one Li atom on free-standing monolayer h-BN with a single B vacancy, at 2% biaxial tension; r2SCAN+rVV10 (remark: not checked against measurements; leaving the opening costs more); activation energy for penetration of the sheet from the site where it lands 1.36 eV
one molybdenum atom on free-standing monolayer 1H-TaS2 with oxygen in place of one sulfur of the upper face; r2SCAN+rVV10 on rev-vdW-DF2 geometries (remark: not checked against measurements; from below, a trap on the path costs more to leave; noisy, as this method makes the sheet falsely magnetic); energy barrier for penetration through the sheet from above, measured from the landing site 2.70 eV; ΔE‡ for upward passage through the sheet, relative to the landing site on the lower face 2.48 eV
single Na atom on freestanding 1H-MoSe2 monolayer with two adjacent Se column vacancies (four Se atoms missing); r2SCAN+rVV10 (remark: not checked against measurements); activation energy for penetration of the sheet from the site where it lands 2.06 eV
single-atom Au on a free-standing graphene monolayer with a C divacancy; r2SCAN+rVV10 (remark: not checked against measurements; leaving the opening costs more); activation energy for penetration of the sheet from the site where it lands 0.00 eV
lone K atom on a one-layer-thick, defect-free h-BN membrane without a substrate; r2SCAN+rVV10 (remark: not checked against measurements); activation energy for penetration of the sheet from the site where it lands 11.08 eV
one tantalum atom on free-standing monolayer 1H-MoSe2 with oxygen in place of one selenium of the upper face; rev-vdW-DF2 on r2SCAN+rVV10 geometries (remark: not checked against measurements; the atom pulls one of the sheet's from its place; a trap on the path costs more to leave; leaving the opening costs more); energy barrier for penetration through the sheet from above, measured from the landing site 0.79 eV; ΔE‡ for upward passage through the sheet, relative to the landing site on the lower face 1.77 eV
Ti adatom on substrate-free graphene with a 5/7-ring tilt grain boundary of misorientation 21.8°; RPBE on r2SCAN+rVV10 geometries (remark: not checked against measurements; assumes that the spin changes freely); activation energy for penetration of the sheet from the site where it lands 4.03 eV
one strontium atom on free-standing graphene with a six-atom hole (one ring) whose 6 rim atoms each carry one hydrogen atom; rev-vdW-DF2 on r2SCAN+rVV10 geometries (remark: not checked against measurements; assumes that the spin changes freely); activation energy for penetration of the sheet from the site where it lands 1.72 eV
single Re atom on suspended single-layer 1T-PtSe2 with one V_Se in the top face; RPBE on r2SCAN+rVV10 geometries (remark: not checked against measurements; from below, a trap on the path costs more to leave); energy barrier for penetration through the sheet from above, measured from the landing site 1.42 eV; ΔE‡ for upward passage through the sheet, relative to the landing site on the lower face 1.02 eV
single Mn atom on freestanding graphene with a four-atom vacancy (one C atom and its three neighbours missing); r2SCAN+rVV10 (remark: not checked against measurements; the atom falls into the opening, which then holds it; a hop in from further out wasn't calculated; leaving the opening costs more); activation energy for penetration of the sheet from the site where it lands 0.00 eV
one Sn atom on a free-standing 1H-MoTe2 monolayer with a top-bottom Te vacancy pair at the closest possible separation; r2SCAN+rVV10 (remark: not checked against measurements; leaving the opening costs more); activation energy for penetration of the sheet from the site where it lands 0.52 eV
K single atom + 2 V_S (adjacent, both top layer) in free-standing 1H-MoS2 monolayer; HSE06+rVV10 on r2SCAN+rVV10 geometries (remark: not checked against measurements); energy barrier for penetration through the sheet from above, measured from the landing site 9.20 eV; ΔE‡ for upward passage through the sheet, relative to the landing site on the lower face 8.90 eV
one Bi atom on free-standing monolayer graphene with a V2 defect singly H-terminated at all 4 rim sites; r2SCAN+rVV10 (remark: not checked against measurements); activation energy for penetration of the sheet from the site where it lands 3.80 eV
Ru single atom + 2 V_S (adjacent, both top layer) in free-standing 1H-WS2 monolayer; r2SCAN+rVV10 (remark: not checked against measurements; assumes that the spin changes freely); energy barrier for penetration through the sheet from above, measured from the landing site 3.65 eV; ΔE‡ for upward passage through the sheet, relative to the landing site on the lower face 1.26 eV
lone calcium atom on a free-standing one-layer 1H-WS2 membrane with one missing S atom in the top face; RPBE on r2SCAN+rVV10 geometries (remark: not checked against measurements; assumes that the spin changes freely); energy barrier for penetration through the sheet from above, measured from the landing site 8.83 eV; ΔE‡ for upward passage through the sheet, relative to the landing site on the lower face 7.51 eV
one Fe atom on unsupported monolayer h-BN with a di-vacancy defect; RPBE on r2SCAN+rVV10 geometries (remark: not checked against measurements; leaving the opening costs more); activation energy for penetration of the sheet from the site where it lands 0.24 eV
Sb adatom on a free-standing GaS monolayer containing a single top-layer S vacancy; RPBE on r2SCAN+rVV10 geometries (remark: not checked against measurements; may not be converged); energy barrier for penetration through the sheet from above, measured from the landing site 3.32 eV; ΔE‡ for upward passage through the sheet, relative to the landing site on the lower face 1.43 eV
one Ag atom on free-standing pristine monolayer GaSe; RPBE on r2SCAN+rVV10 geometries (remark: not checked against measurements); activation energy for penetration of the sheet from the site where it lands 1.68 eV
one Ti atom on free-standing pristine monolayer h-BN; RPBE on r2SCAN+rVV10 geometries (remark: not checked against measurements; assumes that the spin changes freely); activation energy for penetration of the sheet from the site where it lands 4.20 eV
one Pd atom on free-standing pristine monolayer 1T-ZrS2; rev-vdW-DF2 on r2SCAN+rVV10 geometries (remark: not checked against measurements; may not be converged); activation energy for penetration of the sheet from the site where it lands 2.49 eV
one yttrium atom on a suspended hexagonal BN single layer with one nitrogen monovacancy; RPBE on r2SCAN+rVV10 geometries (remark: not checked against measurements; a lower path may be missing; assumes that the spin changes freely); energy barrier for penetration through the sheet from above, measured from the landing site 3.14 eV; ΔE‡ for upward passage through the sheet, relative to the landing site on the lower face 3.14 eV
one Mo atom on free-standing monolayer 1H-MoS2 with a vacancy of one Mo and three of its S neighbours (cut from the upper face); RPBE on r2SCAN+rVV10 geometries (remark: not checked against measurements; a lower path may be missing; leaving the opening costs more); energy barrier for penetration through the sheet from above, measured from the landing site 1.37 eV; ΔE‡ for upward passage through the sheet, relative to the landing site on the lower face 1.80 eV
Ga adatom on a free-standing GaS monolayer containing a single top-layer S vacancy; HSE06+rVV10 on r2SCAN+rVV10 geometries (remark: not checked against measurements); energy barrier for penetration through the sheet from above, measured from the landing site 2.53 eV; ΔE‡ for upward passage through the sheet, relative to the landing site on the lower face 2.29 eV; through-sheet diffusion barrier from the deepest site 2.67 eV
one Se atom on free-standing monolayer h-BN with a single N vacancy, the relaxed defect's two sides differ, and one is called the upper; rev-vdW-DF2 on r2SCAN+rVV10 geometries (remark: r2SCAN+rVV10 missed the one such barrier measured; only between two bound sites, not for getting free; leaving the opening costs more; partly strain, at r2SCAN+rVV10's lattice constant); barrier to pass through the sheet from where it lands (from above) 3.42 eV; barrier to pass through the sheet from where it lands (from below) 3.42 eV